Calculated properties

[CCSD(T)//ωB97X-D3(BJ)] gas-phase dissociative ionization e⁻ + SiMe3(NMe2) → SiMe2(NMe2)⁺ + CH3 + 2 e⁻ (remark: not checked against measurements): thermochemical threshold at 0 K = 9.29 eV
[PBE0-D3(BJ)//ωB97X-D3(BJ)] the gas-phase ion-pair formation e⁻ + SbOBr → SbBr⁺ + O⁻ + e⁻ (remark: not checked against measurements): thermochemical threshold at 0 K = 11.11 eV
[B2GP-PLYP-D3(BJ)//ωB97X-D3(BJ)] ion-pair production in the gas phase (e + CF2BrI → CF2I⁺ + Br⁻ + e) (remark: not checked against measurements): thermochemical threshold at 0 K = 7.45 eV
[r2SCAN-D4//ωB97X-D3(BJ)] the gas-phase dissociative ionization e⁻ + SnMeI3 → SnMeI2 + I⁺ + 2 e⁻ (remark: not checked against measurements): thermochemical threshold at 0 K = 12.83 eV
[PBE0-D3(BJ)//ωB97X-D3(BJ)] gas-phase dissociative electron attachment e⁻ + HfMeCl2 → HfMeCl + Cl⁻ (remark: not checked against measurements): thermochemical threshold at 0 K = 1.81 eV
[B2GP-PLYP-D3(BJ)//ωB97X-D3(BJ)] dissociative electron ionisation of an isolated GeF(NH2)2 molecule into Ge(NH2)2⁺, atomic fluorine and 2 outgoing electrons (remark: not checked against measurements): thermochemical threshold at 0 K = 11.90 eV
[r2SCAN-D4//ωB97X-D3(BJ)] gas-phase ion-pair formation e⁻ + SnMe3(SiH3) → SnMe3⁺ + SiH3⁻ + e⁻ (remark: not checked against measurements): thermochemical threshold at 0 K = 7.79 eV
[r2SCAN-D4//ωB97X-D3(BJ)] the gas-phase ion-pair formation e⁻ + C2HCl3 → CCl2⁻ + CHCl⁺ + e⁻, parent molecule: trichloroethylene (remark: not checked against measurements): thermochemical threshold at 0 K = 13.00 eV
[B2GP-PLYP-D3(BJ)//ωB97X-D3(BJ)] gas-phase dissociative ionization e⁻ + AsHMe2 → AsMe2⁺ + H + 2 e⁻ (remark: not checked against measurements): thermochemical threshold at 0 K = 10.80 eV
[B2GP-PLYP-D3(BJ)//ωB97X-D3(BJ)] gas-phase dissociative ionization e⁻ + InMe(acac) → InMe⁺ + acac + 2 e⁻, acac: acetylacetonato (remark: not checked against measurements): thermochemical threshold at 0 K = 9.80 eV
[ωB97M-V//ωB97X-D3(BJ)] gas-phase dissociative ionization e⁻ + SiPhCl3 → SiCl3 + Ph⁺ + 2 e⁻ (remark: not checked against measurements): thermochemical threshold at 0 K = 12.53 eV
[r2SCAN-D4//ωB97X-D3(BJ)] dissociative electron attachment to gas-phase GaH3 yielding H⁻ and GaH2 (remark: not checked against measurements): thermochemical threshold at 0 K = 2.63 eV